Simulation summary

With PBEsol, we obtain for a neutral vacancy on the Gd sublattice (VGd) in tetragonal GdOSn (P4/nmm) (24-atom cell) a mean outward displacement of first-shell atoms from the defect site of 0.213 angstrom and a greatest distance moved by any host atom of 0.217 angstrom.